Co adatom on free-standing 1L 1H-MoTe$_{2}$ with one top-face Te atom exchanged for O, at the lowest-energy site by r2SCAN+rVV10 => d$_{min}$(Co–Te) 2.52 Å